DFT results

| Compound | Space group | Theory | Result |
|---|---|---|---|
| Cd2Mg2STe3 | Pmm2, No. 25 | PET-OMat-S (machine-learned potential) | E_form -0.74 eV atom⁻¹ |
| SnZn2Cd | F-43m, No. 216 | PW91 | mean Fermi speed 10.68 10⁵ m/s |